Computed values

Compound, System, Theory, Remark, Result
InGaZnO4, "recoiling O atom, layered, Ga/Zn-ordered structure, axes b < a < c, bonded to 2 Ga and 2 Zn, 182-atom cell at 0 K, kicked along [0.73 1 0.09], 38° from pointing at a bonded neighbour, on a line that passes 0.5 Å from the O atom 3.2 Å ahead", r²SCAN molecular dynamics, "may be off, as a trajectory didn't conserve energy well", greatest kinetic energy of any other atom (after a recoil of 15.7 eV) 1.6 eV
Sb2Te3, "Te recoil, tetradymite structure, bonded to 3 Sb, 140-atom cell at 0 K, at r2SCAN+rVV10's lattice, kicked about 3° off the line of one of its bonds, towards that neighbour, 3° from pointing at a bonded neighbour, 53° from the c axis, on a line that passes 0.2 Å from the Sb atom 3.0 Å ahead", r²SCAN molecular dynamics, -, greatest kinetic energy of any other atom (after a recoil of 32.6 eV) 25.2 eV; greatest kinetic energy of any other atom (after a recoil of 35.7 eV) 27.9 eV